Calculated properties

Calculations on Al on Zn's site next to a vacancy of Zn in InGaZnO4 [P2/m] (Ga and Zn ordered in rows, charge -1, atom: O with 1 Al at 1.82 Å and 2 Ga at 1.93 to 1.94 Å, 1.8 Å from the defect) with PBEsol ΔSCF on r2SCAN geometries (remark: such values missed their lab check) yield an O 1s core-level shift relative to the same site in the perfect crystal of -0.36 eV and an O 1s core-level binding energy shift relative to the average over O sites in the perfect crystal of -0.09 eV.